Simulation summary

With r2SCAN, we obtain for rhenium diffusing by the vacancy mechanism in tungsten carbide (WC) [P-6m2] (substitutional on the W site, paired with V_W) (remark: not checked against measurements) a solute–vacancy binding energy (positive = attractive) of 0.12 eV.
Calculations on cadmium diffusing by the vacancy mechanism in molybdenum carbide (MoC) [P-6m2] (substitutional on the C site, paired with V_C) with r2SCAN (remark: not checked against measurements; the host rearranges differently round the pair and the lone vacancy) yield a solute–vacancy binding energy (positive = attractive) of 0.67 eV.
With RPBE on r²SCAN geometries, we obtain for lanthanum diffusing by the vacancy mechanism in intermetallic IrAl [Pm-3m] (substitutional on the Ir site, paired with V_Ir) (remark: not checked against measurements; may not be converged with the cell's size; the host rearranges differently round the pair and the lone vacancy) a solute–vacancy binding energy (positive = attractive) of 0.83 eV.
Calculations on indium diffusing by the vacancy mechanism in titanium silicide (TiSi) [Pnma] (Si-site substitution plus Si vacancy, b < c < a cell convention) with PBEsol on r²SCAN geometries (remark: not checked against measurements) yield a solute–vacancy binding energy (positive = attractive) of 0.30 eV.
With r2SCAN, we obtain for potassium diffusing by the vacancy mechanism in tungsten carbide (W2C) [P-31m] (substitutional on the W site, paired with V_W) (remark: not checked against measurements) a solute–vacancy binding energy (positive = attractive) of 2.09 eV.
With optB86b-vdW on r²SCAN geometries, we obtain for Hf migration by the vacancy mechanism in Nb4N3 [I4/mmm] (on Nb's site, paired with a vacancy of Nb) (remark: not checked against measurements) a solute–vacancy binding energy (positive = attractive) of 0.08 eV.
Calculations on Cu migration by the vacancy mechanism in Pd2Si [P-62m] (on Pd's site, paired with a vacancy of Pd) with RPBE on r²SCAN geometries (remark: not checked against measurements) yield a solute–vacancy binding energy (positive = attractive) of 0.03 eV.
With PBEsol on r²SCAN geometries, we obtain for zirconium diffusing by the vacancy mechanism in intermetallic Al3Sc [Pm-3m] (Zr substituting for Al together with an Al vacancy as the initial state, whose lowest-energy solute-vacancy complex places Zr on an Sc site) (remark: not checked against measurements; the host rearranges differently round the pair and the lone vacancy) a solute–vacancy binding energy (positive = attractive) of 0.54 eV.
Calculations on nickel diffusing by the vacancy mechanism in vanadium aluminum carbide (V2AlC) [P6_3/mmc] (substitutional on the Al site, paired with V_Al) with PBEsol on r²SCAN geometries (remark: not checked against measurements) yield a solute–vacancy binding energy (positive = attractive) of -0.11 eV.
With PBEsol on r²SCAN geometries, we obtain for osmium diffusing by the vacancy mechanism in tantalum aluminum carbide (Ta2AlC) [P6_3/mmc] (substitutional on the Al site, paired with V_Al) (remark: not checked against measurements; a lower resting form in this method isn't counted; the host rearranges differently round the pair and the lone vacancy) a solute–vacancy binding energy (positive = attractive) of 0.02 eV.
Calculations on titanium diffusing by the vacancy mechanism in tantalum boride (TaB2) [P6/mmm] (substitutional on the Ta site, paired with V_Ta) with r2SCAN (remark: not checked against measurements; the ideal crystal is unstable in this method) yield a solute–vacancy binding energy (positive = attractive) of -0.02 eV.
Calculations on silver diffusing by the vacancy mechanism in intermetallic PtAl2 [Fm-3m] (substitutional on the Al site, paired with V_Al) with PBEsol on r²SCAN geometries (remark: not checked against measurements) yield a solute–vacancy binding energy (positive = attractive) of 0.01 eV.
With r2SCAN, we obtain for Mo migration by the vacancy mechanism in V2N [P-31m] (on V's site, paired with a vacancy of V) (remark: not checked against measurements) a solute–vacancy binding energy (positive = attractive) of 0.24 eV.
With PBEsol on r²SCAN geometries, we obtain for Cd migration by the vacancy mechanism in TaN [P-6m2] (on N's site, paired with a vacancy of N) (remark: not checked against measurements; may not be converged with the cell's size; a structure wasn't relaxed in its final electronic state; the host rearranges differently round the pair and the lone vacancy) a solute–vacancy binding energy (positive = attractive) of 0.82 eV.
With optB86b-vdW on r²SCAN geometries, we obtain for rhenium diffusing by the vacancy mechanism in zirconium boride (ZrB2) [P6/mmm] (substitutional on the Zr site, paired with V_Zr) (remark: not checked against measurements; may not be converged with the cell's size) a solute–vacancy binding energy (positive = attractive) of 0.81 eV.
With optB86b-vdW on r²SCAN geometries, we obtain for Pd migration by the vacancy mechanism in Ru2Al3 [I4/mmm] (on Ru's site, paired with a vacancy of Ru) (remark: not checked against measurements) a solute–vacancy binding energy (positive = attractive) of 0.17 eV.
With r2SCAN, we obtain for lanthanum diffusing by the vacancy mechanism in intermetallic AuAl2 [Fm-3m] (substitutional on the Al site, paired with V_Al) (remark: not checked against measurements) a solute–vacancy binding energy (positive = attractive) of 1.86 eV.
With r2SCAN, we obtain for tungsten diffusing by the vacancy mechanism in intermetallic Mo3Al [Pm-3n] (substitutional on the Mo site, paired with V_Mo) (remark: not checked against measurements) a solute–vacancy binding energy (positive = attractive) of 0.00 eV.
With r2SCAN, we obtain for Re migration by the vacancy mechanism in RhSi [Pnma] (on Rh's site, paired with a vacancy of Rh, axes b < a < c) (remark: not checked against measurements) a solute–vacancy binding energy (positive = attractive) of 0.31 eV.
With r2SCAN, we obtain for beryllium diffusing by the vacancy mechanism in intermetallic RuAl [Pm-3m] (substitutional on the Al site, paired with V_Al) (remark: not checked against measurements; the vacancy wasn't relaxed in its final electronic state; in the lowest pair an atom of Ru has filled the Al vacancy and left its own site empty) a solute–vacancy binding energy (positive = attractive) of 0.05 eV.
With optB86b-vdW on r²SCAN geometries, we obtain for zirconium diffusing by the vacancy mechanism in nickel silicide (Ni2Si) [Pnma] (Ni-site species + V_Ni pair, cell setting with b < a < c) (remark: not checked against measurements) a solute–vacancy binding energy (positive = attractive) of 0.39 eV.
With optB86b-vdW on r²SCAN geometries, we obtain for yttrium diffusing by the vacancy mechanism in intermetallic NiAl [Pm-3m] (Y substituting for Ni together with an Ni vacancy as the initial state, whose lowest-energy solute-vacancy complex places Y on an Al site) (remark: not checked against measurements; may not be converged with the cell's size; the host rearranges differently round the pair and the lone vacancy) a solute–vacancy binding energy (positive = attractive) of 0.49 eV.
With RPBE on r²SCAN geometries, we obtain for lanthanum diffusing by the vacancy mechanism in niobium carbide (NbC) [Fm-3m] (substitutional on the Nb site, paired with V_Nb) (remark: not checked against measurements; the ideal crystal is unstable in this method; may not be converged with the cell's size; the host rearranges differently round the pair and the lone vacancy; in the lowest pair an atom of C has filled the Nb vacancy and left its own site empty) a solute–vacancy binding energy (positive = attractive) of 0.79 eV.
Calculations on palladium diffusing by the vacancy mechanism in intermetallic RhAl [Pm-3m] (substitutional on the Al site, paired with V_Al) with optB86b-vdW on r²SCAN geometries (remark: not checked against measurements; may not be converged with the cell's size) yield a solute–vacancy binding energy (positive = attractive) of -0.18 eV.
With optB86b-vdW on r²SCAN geometries, we obtain for magnesium diffusing by the vacancy mechanism in intermetallic Ni2Al3 [P-3m1] (substitutional on the Al site, paired with V_Al) (remark: not checked against measurements; the host rearranges differently round the pair and the lone vacancy; in the lowest pair an atom of Ni has filled the Al vacancy and left its own site empty) a solute–vacancy binding energy (positive = attractive) of 0.31 eV.
Calculations on tungsten diffusing by the vacancy mechanism in titanium silicide (TiSi2) [Cmcm] (replacing titanium, paired with a titanium vacancy, with a < c < b) with PBEsol on r²SCAN geometries (remark: not checked against measurements) yield a solute–vacancy binding energy (positive = attractive) of 0.30 eV.
Calculations on sodium diffusing by the vacancy mechanism in tantalum carbide (Ta2C) [P-3m1] (substitutional on the Ta site, paired with V_Ta) with PBEsol on r²SCAN geometries (remark: not checked against measurements) yield a solute–vacancy binding energy (positive = attractive) of 1.40 eV.
With RPBE on r²SCAN geometries, we obtain for scandium diffusing by the vacancy mechanism in zirconium nitride (ZrN) [Fm-3m] (substitutional on the Zr site, paired with V_Zr) (remark: not checked against measurements) a solute–vacancy binding energy (positive = attractive) of 0.01 eV.
Calculations on silver diffusing by the vacancy mechanism in intermetallic OsAl [Pm-3m] (substitutional on the Os site, paired with V_Os) with PBEsol on r²SCAN geometries (remark: not checked against measurements) yield a solute–vacancy binding energy (positive = attractive) of 0.26 eV.
With r2SCAN, we obtain for molybdenum diffusing by the vacancy mechanism in hafnium carbide (HfC) [Fm-3m] (substitutional on the Hf site, paired with V_Hf) (remark: not checked against measurements) a solute–vacancy binding energy (positive = attractive) of 0.81 eV.
Calculations on gallium diffusing by the vacancy mechanism in titanium aluminum nitride (TiAlN2) [I4_1/amd] (ordered alloy, substitutional on the N site, paired with a N vacancy) with RPBE on r²SCAN geometries (remark: not checked against measurements) yield a solute–vacancy binding energy (positive = attractive) of 0.94 eV.
Calculations on yttrium diffusing by the vacancy mechanism in titanium carbide (TiC) [Fm-3m] (substitutional on the Ti site, paired with V_Ti) with r2SCAN (remark: not checked against measurements) yield a solute–vacancy binding energy (positive = attractive) of 1.09 eV.